Calculated properties

Compound	Case	Functional	Remark	Result
gaseous AsClBr	name: bromochloroarsenic	ωB97M-V//ωB97X-D3(BJ)	a ground state's spin is unsure	As 4p share of the extra electron's orbital in the relaxed anion 85 %; Br 4p share of the extra electron's orbital in the relaxed anion 7 %; Cl 3p share of the extra electron's orbital in the relaxed anion 6 %; root-mean-square radius of the extra electron's orbital in the relaxed anion 1.8 Å
gas-phase reaction GeMe2Cl2 → GeMeCl2 + Me	-	r²SCAN-D4//PBE0-D3(BJ)	-	bond dissociation enthalpy at 298 K 303.3 kJ/mol
amorphous 2:1:1 indium-gallium-zinc oxide	O atom (bonded to 2 In and 1 Zn; 3.05 Å from the defect) at interstitial H (charge +1; as a hydroxyl; nearest metals Zn at 2.6 Å, In at 2.6 Å, In at 2.6 Å, Zn at 3.0 Å and Ga at 3.0 Å)	LAK on r²SCAN geometries	such values missed their lab check; a learned potential made the glass	quadrupole coupling C_Q of ¹⁷O 5.09 MHz
isolated Ru⁰–Lu⁰ atom pair	putative electronic ground state	scalar-relativistic r²SCAN	-	highest occupied orbital energy (0.35 Å apart) -5.50 eV; highest occupied orbital energy (0.4 Å apart) -2.72 eV; highest occupied orbital energy (0.45 Å apart) -3.05 eV; highest occupied orbital energy (0.5 Å apart) -2.13 eV; highest occupied orbital energy (0.6 Å apart) -1.87 eV; highest occupied orbital energy (0.7 Å apart) -2.09 eV